Calculated properties

| Crystal | Space group | System | Theory | DOS near EF (about ±0.4 eV) [states/eV per atom] |
|---|---|---|---|---|
| TiP-type ZrAs | P63/mmc | neutral Zr vacancy, 32-atom cell | PBE+rVV10L | 0.409 |
| LaRu2Si2 | I4/mmm | neutral La vacancy, 25-atom cell | rSCAN | 0.463 |